First-principles data

| compound | case | method | length of the C-H bond being cleaved [angstrom] | C-H Mayer bond order (breaking bond) | length of the developing nitrogen–hydrogen bond [angstrom] | MBO of the forming N–H bond |
|---|---|---|---|---|---|---|
| the transition state of the gas-phase abstraction SiH3N(CH3)2 + NH2 → SiH3N(CH2)(CH3) + NH3 | doublet path | ωB97X-D3(BJ) | 1.25 | 0.66 | 1.40 | 0.40 |